Simulation summary

rev-vdW-DF2 predicts that the band of the symmetric C-H stretch of CH3 bonded to Hf (one mode per cell) at the reacting site after the step O-H* + Hf(MeCp)2Me(OMe) → O-Hf(MeCp)2Me* + MeOH on α-cristobalite SiO₂(101) with a single-silanol density of 4.9 nm⁻² (cell area 1.6 nm²) (remark: the product may have lower forms) has an average length of the stretching bonds of 1.105 Å.